Within revTPSS, Hf2Zr3TiC2N4 (Amm2) (remark: doubtful: it includes the strain energy of another functional's geometry) is found to have a ΔH_mix relative to HfZr2CN2 (I4mm) and HfTi2CN2 (I4mm) of 32.62 meV atom⁻¹.